1. tetragonal Al4Ag8Sr in #139: G₀W₀@r2SCAN inelastic lifetime τ of 2 eV electrons in the G0W0 approximation 10.9 fs, hot-electron inelastic mean free path at 2 eV calculated with G0W0 8.1 nm, hot-electron inelastic mean free path at 5 eV calculated with G0W0 1.9 nm, τ_h at 2 eV (G₀W₀) 7.3 fs, hot-hole inelastic mean free path λ_h at 2 eV from one-shot GW 5.5 nm